* a-HfO₂ with OH coverage of 6.7 nm⁻², surface O atom (bonded to 3 Hf, and to Zr of the adsorbate; 2.6 Å below the adsorbate-free surface's top heavy atom) beside the adsorbed product of the step O-H* + Zr(NMe2)4 → O-Zr(NMe2)3* + HNMe2, adsorbate coverage of 0.84 per nm²: HSE06 ΔSCF on r2SCAN+rVV10 geometries (remark: its lab check passed, but had no case like this; one small patch, and a learned potential made the glass; the product may have lower forms) EB(O 1s) (adsorbate-free surface E_vac = 0, calibrated to one experimental line) 534.86 eV, binding energy offset of the oxygen 1s photoemission peak from the substrate's own peak 0.51 eV
* beta-gallium oxide (C2/m, #12), pair made of Be on the Ga site and Fe on the Ga site (Be_Ga–Fe_Ga), C1-symmetry pair on gallium sites with coordination numbers 6 and 4, Q = 0 e: HSE06 at r2SCAN's lattice average Be–O bond length over 3 bonds to the defect Be 1.588 angstrom
* layered hexagonal phase of ZnS with a magnesium cation fraction of 50%, constrained to stay flat, relaxed lattice parameters and positions (zero stress), one Zn₂₄Mg₂₄S₄₈ SQS, no configurational averaging: r²SCAN (remark: not checked against measurements) a lattice parameter 4.123 angstrom, unit-cell edge c 5.526 angstrom
* OH- and H-covered (101̄0) face of AlN (one OH on each topmost aluminum, one H on each topmost nitrogen), etch step *Al + *NH2 + HCl(g) → *Al-Cl + NH3(g) (HCl turning NH2 into NH3; once the site has reacted with 1 HCl), 0.93 nm² surface cell: RPBE//r2SCAN+rVV10 (remark: not checked against measurements; the surface is metastable, as it has a lower form) E_ads of the reactant (negative if bound) -0.01 eV
* acidic Al–Sb hydrolysis (cluster: Al(OH)₂(H₂O)-SbH₂, model for: AlSb, etchant: aq. H₃O⁺), 3 more waters included explicitly, 1 mol dm⁻³ etchant, proceeds by hydrolysis: r2SCAN-D4/SMD//B3LYP-D4 (remark: this method missed its lab check; the metal has fewer neighbors than in many solids, so may react far more easily than its film; the metal may hold too few waters; ωB97M-V's barriers on metals are below measured ones) free energy of activation ΔG_act (25 °C, max. rise from reactants or any prior minimum) 33.1 kJ/mol, log10 of the reaction rate per bond in 1/s from the Eyring equation at 25 °C with 1 M etchant 7.0
* O vacancy close to the SiO₂/Si₀.₂₅Ge₀.₇₅(001) interface, with unstrained Si₀.₂₅Ge₀.₇₅, 1.4 Å into the amorphous SiO2 from interface 1, total charge 0, reaction: Si-Si + H2 → Si-H + H-Si: r2SCAN + transition-state theory with a kT/h prefactor (remark: one path at one site in one model; the reactants have a lower arrangement; not checked against measurements) log10 of the ZPE-corrected forward rate constant in s⁻¹ at 125 °C -19.6, log10 of the ZPE-corrected forward rate constant in s⁻¹ at 400 °C -6.1
* one zirconium atom on free-standing monolayer 1H-MoTe₂ with oxygen in place of one tellurium of the upper face: rev-vdW-DF2 on r2SCAN+rVV10 geometries (remark: the same calculation in r2SCAN+rVV10 missed its lab check) energy of the transition state for crossing the sheet, with the free atom as zero -2.33 eV, saddle-point energy for permeation through the sheet, relative to an adatom on the pristine sheet 0.07 eV
* dissociation of adsorbed cyclo[CH(SiH₂)CHCHCHCH] into adsorbed cyclo[CH(SiH)CHCHCHCH] and adsorbed H on the Si/Ti-terminated C54-TiSi₂(131) slab (axis convention a < b < c): r2SCAN+rVV10//rev-vdW-DF2 (remark: the same calculation in rev-vdW-DF2 missed its lab check; an adsorbate has partly split) transition-state energy relative to the adsorbed reactant 0.52 eV
* wurtzite gallium nitride (P6₃mc, #186), pair made of As on the N site and Fe on the Ga site (As_N–Fe_Ga), 0 charge state, S = 5/2, near-C3v symmetry: PBEsol on HSE06 geometries total spin-up minus spin-down population of the As atoms 0.20 electrons, total spin-up minus spin-down population of the Fe atoms 3.66 electrons, total spin-up minus spin-down population of the Ga atoms 0.26 electrons, total spin-up minus spin-down population of the N atoms 0.88 electrons
* zincite (zinc oxide), pair made of Cu on the Zn site and Sn on the Zn site (Cu_Zn–Sn_Zn), charge +2, spin 1/2, about C1 symmetry, nucleus: Zn with 4 O at 1.93 to 2.06 Å, 3.32 Å from the atom with the most spin: DD-PBE0 on HSE06 geometries ⁶⁷Zn quadrupolar coupling constant CQ 19.6 MHz, atomic spin population (Voronoi partitioning) 0.002 electrons
* clean Si(001)-(2×1) with a top layer of As, neutral S atom on Si's site, 2.36 nm² surface cell: r2SCAN+rVV10 (remark: this method missed its lab check; includes a rearrangement of the surface; may include the trapping of the dopant's carrier) layer-9-to-layer-2 segregation energy, negative values favour segregation -0.50 eV, third-layer segregation energy between the dimer rows, referenced to the ninth layer, negative if favourable 0.02 eV, segregation energy from the ninth to the third atomic layer (under a dimer row), negative if favourable -0.19 eV
* Au adatom on Zn(0001): RPBE (remark: the same calculation in r2SCAN+rVV10 missed its lab check on barriers) lowest-barrier direction's hop activation energy 0.114 eV, surface exchange barrier 0.569 eV
* amorphous Al₂O₃ film on amorphous InGaZnO₄, O atom (bonded to 1 Ga at 1.83 Å, 1 Al at 1.86 Å and 1 Zn at 1.98 Å; 3.0 Å from the defect's centre; 0.8 Å into the amorphous InGaZnO4 from the interface) at a Ga vacancy with added 2 H (charge -1; 2.3 Å into the amorphous InGaZnO4 from the interface) in a stack: r2SCAN ΔSCF on HSE06 geometries (remark: atoms' shifts narrowly missed their lab check; one small model of the interface; includes a wider rearrangement of the stack; an unsure alignment; the passivant doesn't stay bonded at the defect) O 1s CLS vs. mean BE inside defect-free a-InGaZnO₄ -0.16 eV
* ZB indium phosphide, P-on-In antisite (P_In), charge 0, C3v symmetry, atom: the defect's P, with 3 P as neighbours: r²SCAN maximum eigenvalue of the atom's 3×3 on-site Hessian block (all other atoms frozen) 11.2 eV/Å², self-force constant along the middle principal axis with the rest of the lattice frozen 11.2 eV/Å², on-site force constant along the softest direction (all other atoms fixed) 5.76 eV/Å²
* the reaction Si2H6* → 2 SiH3* on Si-terminated Mo3Si(110) precovered with 3.7 N(CH3)2 per nm², 1.35 nm² cell: harmonic transition-state theory on optB88-vdW//rev-vdW-DF2 (remark: the same calculation in rev-vdW-DF2 missed its lab check on clean surfaces' barriers; the layer rearranges into a higher form than its reference, and a lower one may exist; the search may have missed a lower arrangement of the layer) log10 of the backward rate constant in site⁻¹ s⁻¹ at 300 °C and unit coverages 12.3, common logarithm of the reaction probability per surface collision from the gas phase at 300 °C, layer blocking not included 0.0
* cubic silicon carbide (F4̄3m, #216), substitutional V on the Si site at the C-core 30° Shockley partial, Burgers vector 1/6⟨112⟩, line along ⟨110⟩, glide plane (111), core structure: glide set, with its core atoms paired along the line, one defect per 12.3 Å of line: HSE06 on r2SCAN geometries (remark: the same calculation in r2SCAN missed its lab check in Si) defect–dislocation binding energy at EF = EV + 0.53 eV, positive for attraction 0.40 eV, defect–dislocation binding energy at EF = EV + 2.23 eV, positive for attraction 0.92 eV
* (223) cubic platinum surface (Fm3̄m, #225), stepped surface with (111) terraces, unreconstructed: RPBE on rescaled PBEsol geometries (remark: not checked against measurements) E_surf 1.38 J/m^2; vs experimental value: Pt (Fm-3m): mean surface energy = 2.28 J/m² (polycrystal)
* Mo(110) (clean), band of the symmetric Mo-O stretch of O bonded to C and two Mo (mixed with the Mo-C stretch of C bonded to Co, three Mo and O; one mode per cell) at the reacting site after the step CoCp(CO)2 → Co(C5H5)(CO)* + CO*, cell area 1.1 nm²: rev-vdW-DF2 (remark: not checked against measurements; the product may have lower forms) IR intensity per cell with the field normal to the surface 0.5 km/mol
* wurtzite AlN with 8.33% Zn and 8.33% Hf on the cation sublattice, (0001) epitaxial film, biaxial strain of +1%, alloy modelled by one Al₄₀Zn₄Hf₄N₄₈ SQS, spatially uniform P reversal passing through hexagonal BN-like layers: r²SCAN (remark: the same calculation in r2SCAN+rVV10 missed its lab check; real films switch at far lower fields) Ec,int from the path's maximum slope, forward direction 27.3 MV/cm, Ec,int from the path's maximum slope, backward direction 27.2 MV/cm
* Y-substituted polar orthorhombic HfO₂ with Y on 12.5% of cation sites and 3.12% of the O sites vacant to compensate it, film orientation (111), biaxial strain -2%, one Hf₂₈Y₄O₆₂ SQS, switching path: uniform, via tetragonal: r2SCAN+rVV10 (remark: not checked against measurements; the tetragonal structure is distorted; the reversed state isn't stable) barrier toward the tetragonal phase 44.9 meV per formula unit
* alpha-quartz silica (P3₂21, #154), pair made of Zr on the Si site and the Si vacancy (Zr_Si–V_Si), global-minimum configuration found for each charge state: HSE06 (remark: depends on the cell's size; energies and stresses disagree on it; not checked against measurements) d(ET − EV)/dp, 0/-1 level 5 meV/GPa, pressure coefficient of the depth of the (0/-1) charge transition level below the conduction band edge 100 meV/GPa
* P-substituted zinc blende GaN (2.08% of anion sites), fully relaxed Ga₄₈PN₄₇ supercell: r2SCAN+rVV10 (remark: not checked against measurements) energy relative to the wurtzite-type (B4) structure 11.0 meV per formula unit
* In-Ga-O in the amorphous phase (In:Ga at. ratio 2:1), O atom (neighbours In at 2.08 Å (which has 5 O), In at 2.18 Å (6 O), In at 2.18 Å (6 O), In at 2.25 Å (6 O)), pristine structure from quench run 4, 1 eV line broadening, absolute energy scale set by the measured peak of ZnO: r2SCAN with a full core hole (remark: such values missed their lab check; a learned potential made the glass) O K-edge absorption onset at a cross section of 0.25 Mb 532.23 eV, O K-edge absorption centroid position in the 528–548 eV window 537.85 eV, O K-edge XANES peak energy (peak 1 of 2) 533.9 eV, position of the 2nd of 2 oxygen K-edge absorption peaks 537.3 eV
* reaction Ru(CH2CHCHCH2)(PhEt)* → Ru(CH2CHCHCH)(PhEt)* + H* on Ru(0001) precovered with 7.5 H per nm², 1.59 nm² cell, PhEt: ethylbenzene: rev-vdW-DF2 (remark: this method missed its lab check on clean surfaces' barriers; a bond is so stretched that an adsorbate may be little more than its pieces; the barrier may be far too high, as the path may not begin at the reactant's lowest pose) transition-state energy relative to the adsorbed reactant 0.73 eV